DFT results

Compound; Space group; Method; Result
orthorhombic Zn₃Lu; Pnma; r²SCAN; "width of hyperbolic range 0.00 eV; mean interband ε2 from 800 to 2500 nm 39"
trigonal MoSn₂O₆; P321; r²SCAN+U; "electron mass (in the ab plane) 0.35 m_e; electron mass (along c) 0.44 m_e"